Formula; Case; Method; Remark; Result
bare Ru(0001); "reaction [C6H15O3Si]* + Hf(NMe2)4 → NMe2* + [C6H15O3Si]Hf(NMe2)3* (Hf(NMe2)4 = tetrakis(dimethylamido)hafnium) at a full inhibitor layer of trimethoxy(propyl)silane (bound by Si(nPr)(OMe)3 → SiC6H15O3* + ½ H2; 1.9 per nm²), 1.57 nm² cell"; rev-vdW-DF2//r²SCAN+rVV10; not checked against measurements; reaction energy (from the separated reactants to the adsorbed products) 0.28 eV
*CH2C(O)CHC(CH2)O + *O → *CH2C(O)CHC(CH)O + *OH on Mo(111); -; optB88-vdW//rev-vdW-DF2; not checked against measurements; reaction energy (each species adsorbed separately) 0.64 eV